First-principles data

With r2SCAN, we obtain for V_O in amorphous Ga-Zn-O (Ga:Zn = 5:1 at. ratio) (sample #4, 174 atoms) (remark: a learned potential made the glass; not checked against measurements) a site-averaged energy over all O sites above the lowest-energy form found, q = +2, locally relaxed of 1.59 eV.